Simulation summary

Q: What does HSE06 give for Ge hopping along Si⁰-Si²⁺-O at a Si(001)/SiO2 interface, model A (entry 38: Si-Si 2.34 Å, Si-O-Si 143°)?
A: The defect formation energy E$_{form}$, taking the atom in crystalline silicon as the reference is 4.79 eV.

Q: What does BEEF-vdW (VASP, free layers: 2, k points: 12, layers: 4) give for O$_{2}$ on an adsorbate-free rhodium monolayer supported on the platinum (111) surface?
A: The ΔE‡(O$_{2}$ dissociation) is 0.00 eV, the adsorption energy of dissociatively adsorbed O$_{2}$ is -4.33 eV and the work function prior to adsorption of O$_{2}$ is 5.39 eV.

Task: estimate the HSE06 (VASP, on a learned potential's structure, mesh: 2) result for B hopping along Si⁰-Si¹⁺-O at a thick rough Si(001)/SiO2 interface, model C (entry 45: Si-Si 2.35 Å, Si-O-Si 143°).
Answer: energy change ΔE of the diffusion jump -1.00 eV

Q: What does r2SCAN (VASP, four layers) give for atomic oxygen on the Cu–Cu–Co(0001) surface strained by +3%?
A: The O adsorption energy at 1/4 ML coverage is -1.85 eV, the energy of adsorption of additional oxygen from 1/4 up to 1/2 monolayer coverage is -0.42 eV and the adsorption energy E$_{ads}$ of the O added between 1/2 and 1 ML is 1.03 eV.